{"compound": "reaction Mo(C6H6)* → Mo(cyclo[CCHCHCHCHCH])* + H* on Si-terminated Mo3Si(110)", "method": "harmonic transition-state theory on optB88-vdW//rev-vdW-DF2", "remark": "the same calculation in rev-vdW-DF2 missed its lab check on barriers", "log₁₀ of the forward rate constant kf (s⁻¹) at 200 °C": -4.6, "log₁₀ of the forward rate constant kf (s⁻¹) at 300 °C": -1.6, "log₁₀ of the forward rate constant kf (s⁻¹) at 400 °C": 0.5, "log10 of the site-normalized backward rate constant in s⁻¹ at unit coverages, 300 °C": 4.0}
{"compound": "H elimination from adsorbed cyclo[CH2CH2CH2CH2CH2CH2] to adsorbed cyclo[CH2CH2CH2CH2CH2CH] plus adsorbed H on the Al-terminated Al3Ti(110) surface", "method": "harmonic transition-state theory on optB88-vdW//rev-vdW-DF2", "remark": "the same calculation in rev-vdW-DF2 missed its lab check on barriers", "log₁₀ of the forward rate constant kf (s⁻¹) at 200 °C": -3.8, "log₁₀ of the forward rate constant kf (s⁻¹) at 300 °C": -1.0, "log₁₀ of the forward rate constant kf (s⁻¹) at 400 °C": 1.0, "log10 of the site-normalized backward rate constant in s⁻¹ at unit coverages, 300 °C": 3.7, "log10 of the reactive sticking probability at 300 °C": -12.0}